crystal  space group  theory  bulk elastic modulus [GPa]
hexagonal PbHgSr  P6₃mc  DFT (r2SCAN)  38
orthorhombic PrAsTe  Pnma  r²SCAN+rVV10  67
tetragonal AuIrTi₂  P4/mmm  DFT (r2SCAN)  186
monoclinic GaAg₂Ba₂  C2/m  DFT (r2SCAN)  28
Ta2GeC  P63/mmc  DFT (r2SCAN)  225
tetragonal Al₅Ni₂Nb  I4/mmm  DFT (r2SCAN)  149
tetragonal Fe₂TaTi  P4/mmm  DFT (r2SCAN)  165
cubic Pd₂TiMg  Fm3̄m  DFT (r2SCAN)  139